Computed values

formula & system & method & remark & segregation energy relative to the slab center (negative = favorable) [eV per Ti] \\
\hline
a free-standing (111) film of 6 cation layers cut from polar orthorhombic (Pca21) HfO2 & polar axis c, with 1 × (OH⁻ added on the positive face and H⁺ added on the negative face), doped with 1 Ti for Hf per 45 Å² cell, dopants in the outermost cation layer at the polarization's positive face & PBEsol on r2SCAN+rVV10 geometries & the same calculation in r2SCAN+rVV10 missed its lab check & -0.354 \\